Computed values

Formula & Case & Method & Remark & Solute-induced change in the work of separation per solute atom in the Rice-Wang model, lowest-energy site on either fracture surface (negative = embrittling) [eV] \\
\hline
C-doped Σ5 (001) twist grain boundary in fcc Cu & one solute atom per 0.64 nm² & DFT-PBEsol & only its sign in r2SCAN was checked against measurements & -0.23 \\